Calculated properties

chd* → cyclo[CH2CHCHCHCHCH]* + H* on the (110) facet of Mo precovered with 2.9 (CH3)3CN per square nanometre (1.75 nm² cell, chd: 1,3-cyclohexadiene) was studied in optB88-vdW//rev-vdW-DF2 (remark: the same calculation in rev-vdW-DF2 missed its lab check on clean surfaces' barriers), where its activation barrier from the adsorbed reactant equals 0.36 eV.